With DFT (LDA), we obtain for a neutral missing W atom (v_W) in W2MoN3 in P-6m2 (24-atom cell, μ_i = μ_i(pure element)) a defect formation energy of -1.0 eV.
With DFT (LDA), we obtain for a neutral Si antisite on the Sn site (Si_Sn) in SnSi5 in P31m (36-atom supercell, Si-rich conditions) (remark: doubtful: it includes the strain energy of another functional's geometry) a defect formation energy of 0.5 eV.
With SevenNet-l3i5 (machine-learned potential), we obtain for a neutral missing N atom (v_N) (3-fold site) in LiGe2N3 in Cmc2_1 (36-atom cell, μ_i = μ_i(pure element)) a defect formation energy of 2.2 eV.
Calculations on a neutral Ti antisite on the Nb site (Ti_Nb) in Ti5Nb in P6/mmm (36-atom supercell, Ti-rich conditions) with DFT (r2SCAN) yield a defect formation energy of 0.0 eV.
Calculations on a neutral missing Ge atom (v_Ge) in Si4Ge3C in P-43m (32-atom cell, μ_i = μ_i(pure element)) with DFT (PBE) yield a defect formation energy of 1.8 eV.
Calculations on a neutral missing Li atom (v_Li) in Li2LaAl in Fm-3m (32-atom cell, μ_i = μ_i(pure element)) with PET-OMAD-S (machine-learned potential) yield a defect formation energy of -0.1 eV.
Calculations on a neutral Ga antisite on the As site (Ga_As) (next to 4 Ga) in InGaAsP in Pmm2 (24-atom cell, μ_i = μ_i(pure element)) with revPBE (remark: doubtful: it includes the strain energy of another functional's geometry) yield a defect formation energy of 2.1 eV.
With PBE+D3, we obtain for neutral interstitial H (H_i) in gahnite (zinc aluminate) (28-atom cell, μ_i = μ_i(pure element)) (remark: doubtful: it includes the strain energy of another functional's geometry) a defect formation energy of 2.9 eV.
Calculations on a neutral missing N atom (v_N) (site 3 of 4) in GeSi2N4 in Cc (28-atom cell, μ_i = μ_i(pure element)) with PET-OMat-S+D3(BJ) (machine-learned potential) yield a defect formation energy of 4.8 eV.
With PBEsol+D3, we obtain for a neutral La vacancy (next to 6 Sb) in La4BiSb3 in Pm-3m (32-atom cell, from the pure elements) (remark: doubtful: it includes the strain energy of another functional's geometry) a defect formation energy of 5.9 eV.
With PBE+D3, we obtain for a neutral missing Te atom (v_Te) in ordered CdTe0.5Se0.5 in P-4m2 (32-atom cell, μ_i = μ_i(pure element)) a defect formation energy of 2.5 eV.
With SevenNet-0 (machine-learned potential), we obtain for a neutral missing Zn atom (v_Zn) in B1 zinc oxide (54-atom supercell, O-rich conditions) a defect formation energy of 0.3 eV.
With DFT (PBE), we obtain for a neutral Si vacancy in C4Si in R-3m (70-atom cell, C-rich) (remark: doubtful: it includes the strain energy of another functional's geometry) a defect formation energy of 5.4 eV.
With MACE-MPA-0 (machine-learned potential), we obtain for a neutral missing In atom (v_In) in ordered Sc0.5In0.5N in R-3m (+2% equibiaxial strain in (0001) ∥ cubic {111}, supercell size: 28 atoms, pure elemental reservoirs) a defect formation energy of 1.0 eV.
Calculations on a neutral As-on-Pt antisite in PtAs2 in P-3m1 (27-atom cell, As-rich) with PBE+D3(BJ) yield a defect formation energy of 0.3 eV.
Calculations on a neutral missing Si atom (v_Si) (site 3 of 4) in ordered Si0.5Ge0.375Sn0.125 in Pm (+0.75% biaxial epitaxial strain on (100) (ordered-phase indexing), 32-atom simulation cell, elemental phases as reference) with PET-OMat-S (machine-learned potential) yield a defect formation energy of 1.4 eV.